{"compound": "TaMo2", "space_group": "Fmmm", "system": "(100) surface, 7.9 Å film", "method": "DFT (PBEsol)", "electronic DOS in a window of about ±0.2 eV centered on the Fermi energy [states/eV per atom]": 1.126}
{"compound": "Ti2CTe2", "space_group": "I4/mmm, #139", "system": "nanosheet, 1 layer", "method": "rVV10", "WF [eV]": 4.7}
{"compound": "ordered Cd0.5Hg0.5Te", "space_group": "P4/mmm, #123", "method": "DFT (LDA)", "mass per unit volume [g/cc]": 8.945, "average nearest-neighbour interatomic distance [Å]": 2.967, "mean Cd–neighbor distance (6 nearest neighbors) [Å]": 2.977, "mean Hg–neighbor distance (6 nearest neighbors) [Å]": 2.977}
{"compound": "SnPt2S2Se4", "system": "sheet", "method": "DFT (r2SCAN)", "cell length a [Å]": 6.372, "cell length b [Å]": 11.05, "average nearest-neighbour interatomic distance [Å]": 2.469, "thickness between the outermost atoms [Å]": 2.880, "mean Se–neighbor distance (3 nearest neighbors) [Å]": 2.574}
{"compound": "WSeTe", "system": "In-for-W substitution in a sheet, 1 in 12", "method": "DFT (PBEsol)", "remark": "doubtful", "net spin magnetic moment per cell [μB]": 0.988}
{"compound": "fcc silver (0 0 1) surface", "system": "6.2 Å film", "method": "DFT (PBE)", "calculated band gap [eV]": 0.0, "measured": "bulk Ag (Fm-3m): band gap 0 eV (a metal, no gap)"}
{"compound": "CdTe (cadmium telluride)", "space_group": "P3m1, #156", "system": "Bi-for-Te substitution, 1 in 18", "method": "hybrid DFT (HSE06)", "calculated maximum gap around the Fermi energy [eV]": 0.876, "calculated E_gap (HOMO-LUMO) [eV]": 0.158, "highest spin magnetic moment among all atomic sites [μB]": 0.235, "measured": "undoped CdTe (cubic, F-43m): band gap 1.45 eV"}
{"compound": "SnHfZnMgO6", "space_group": "R3, #146", "method": "WC", "CBM effective mass [m_e]": 0.33}